1. clean (0001) surface of hexagonal La2O3, O atom (in OH; bonded to H, and to 2 La of the surface; accepting an H bond from O) of reacted H2O2 (split into 2 × OH (on La)), 0.83 nm⁻² coverage: PBEsol ΔSCF on r2SCAN+rVV10 geometries (remark: its lab check passed, but had no case like this; other products may be lower; a little less sure, as it converged slowly) core-level O 1s binding energy (from the vacuum level of the adsorbate-free surface, calibrated to one measured line) 535.26 eV
2. hydroxylated monoclinic HfO2(-111), with 2.3 terminal OH and 2.3 bridging OH per nm², surface O atom (bonded to H and Hf, and to In of the adsorbate; 0.1 Å above the adsorbate-free surface's top heavy atom) beside intact adsorbed InCl3, coverage 0.76 per nm²: HSE06 ΔSCF on r2SCAN+rVV10 geometries (remark: its lab check passed, but had no case like this) core-level O 1s binding energy (from the vacuum level of the adsorbate-free surface, calibrated to one measured line) 536.69 eV, core-level O 1s binding-energy shift (relative to the substrate's own line) 1.49 eV
3. β-Si3N4(0001) (6.0 NH2/nm², 6.0 NH/nm²), O atom (in a molecule with no bond to the surface; bonded to C; one of 6 alike) of intact adsorbed dicobalt hexacarbonyl tert-butylacetylene, 0.67 nm⁻² coverage: PBEsol ΔSCF on r2SCAN+rVV10 geometries (remark: its lab check passed, but had no case like this; less sure, as electrons probably drifted into a level that the hole pulls down) core-level O 1s binding energy (from the vacuum level of the adsorbate-free surface, calibrated to one measured line) 538.50 eV
4. Si0.5Ge0.5(100)-(2×1), with one Cl on each dimer atom, O atom (bonded to O, and to Si of the surface; O-O 1.51 Å, O-surface Si 1.66 Å) of intact adsorbed O2, coverage 0.82 per nm²: HSE06 ΔSCF on r2SCAN+rVV10 geometries (remark: one random arrangement of the alloy; at best metastable, as a reacted form is lower; a bond of the surface opens; less sure, as electrons probably drifted into a level that the hole pulls down) core-level O 1s binding energy (from the vacuum level of the adsorbate-free surface, calibrated to one measured line) 537.88 eV
5. Si(100)-(2×1) with every dimer capped by one OH and one H, the OH groups aligned on one side of the row, surface O atom (bonded to H, and to Si of the adsorbate; donating an H bond to O; 0.6 Å above the adsorbate-free surface's top heavy atom) beside reacted SiCl2 (turned into Cl2HOSi (with OH from the slab, on Si)), 0.85 nm⁻² coverage: r2SCAN ΔSCF on r2SCAN+rVV10 geometries (remark: its lab check passed, but had no case like this; the surface is metastable, as it has a lower form; other products may be lower) core-level O 1s binding energy (from the vacuum level of the adsorbate-free surface, calibrated to one measured line) 536.50 eV
6. H–Ge(111) (one Ge–H bond per top-layer atom), O atom (in ClMoO2; bonded to Mo; one of 2 alike) of the adsorbed product of the step Ge-H* + MoO2Cl2 → Ge-MoO2Cl* + HCl, 0.80 nm⁻² coverage: HSE06 ΔSCF on r2SCAN+rVV10 geometries (remark: its lab check passed, but had no case like this; the product may have lower forms; less sure, as electrons probably drifted into a level that the hole pulls down) core-level O 1s binding energy (from the vacuum level of the adsorbate-free surface, calibrated to one measured line) 535.27 eV
7. low-cristobalite SiO2 (101) facet terminated by single silanols at 4.9/nm², surface O atom (bonded to Si, and to In of the adsorbate; 0.3 Å below the adsorbate-free surface's top heavy atom) beside the adsorbed product of the step O-InMe2* → O-In(CH2)* + CH4 (earlier: InMe3 binds at O-H and loses Me as CH4), 0.61 nm⁻² coverage: HSE06 ΔSCF on r2SCAN+rVV10 geometries (remark: its lab check passed, but had no case like this; the product may have lower forms) core-level O 1s binding energy (from the vacuum level of the adsorbate-free surface, calibrated to one measured line) 536.54 eV, core-level O 1s binding-energy shift (relative to the substrate's own line) -1.42 eV
8. clean AlN(10-10), O atom (in C6O5W; bonded to C; 5.2 Å above the adsorbate-free surface's top heavy atom; one of 2 alike) of reacted W(CO)6 (split into C6O5W (on Al and N) and O (on Al)), 1.08 nm⁻² coverage: HSE06 ΔSCF on r2SCAN+rVV10 geometries (remark: its lab check passed, but had no case like this; other products may be lower) core-level O 1s binding energy (from the vacuum level of the adsorbate-free surface, calibrated to one measured line) 537.93 eV
9. bare m-ZrO2(-111) surface, surface O atom (bonded to 3 Zr, and to Si of the adsorbate; 0.6 Å below the adsorbate-free surface's top heavy atom) beside intact adsorbed SiH3(NiPr2), 0.75 nm⁻² coverage: HSE06 ΔSCF on r2SCAN+rVV10 geometries (remark: its lab check passed, but had no case like this) core-level O 1s binding energy (from the vacuum level of the adsorbate-free surface, calibrated to one measured line) 535.96 eV, core-level O 1s binding-energy shift (relative to the substrate's own line) 0.78 eV
10. adsorbate-free Mo(110), O atom (bonded to C and Si, and to Mo of the surface; one of 2 alike) of intact adsorbed (3-aminopropyl)triethoxysilane, 0.65 nm⁻² coverage: PBEsol ΔSCF on r2SCAN+rVV10 geometries (remark: its lab check passed, but had no case like this) core-level O 1s binding energy (from the Fermi level, calibrated to one measured line) 533.11 eV
11. a-Al2O3 with Pt(111) top and bottom electrodes, O atom (bonded to 5 Al at 1.97 to 2.13 Å; 4.7 Å into the amorphous Al2O3 from the electrode's outer plane) in a stack: r2SCAN ΔSCF (remark: atoms' shifts narrowly missed their lab check; one small model of the interface; the oxide's binding energies are probably too high) core-level O 1s binding energy (from the Fermi level, calibrated to one measured line) 530.84 eV
12. bare Co(0001), O atom (bonded to H and C, and to Co of the surface) of intact adsorbed CF3COOH, coverage 1.19 per nm²: RPBE ΔSCF on r2SCAN+rVV10 geometries (remark: its lab check passed, but had no case like this) core-level O 1s binding energy (from the Fermi level, calibrated to one measured line) 533.04 eV